formula, symmetry, system, functional, remark, harm. freq. [cm-1]
α-quartz SiO2, P3221, "N on O's site next to interstitial H, charge 0, C1 symmetry, local vibrational mode: the 2nd highest of 3, a bend or wag of H across its bond to N", PBEsol at r2SCAN's lattice, may lie within the host's longitudinal optical band, 1214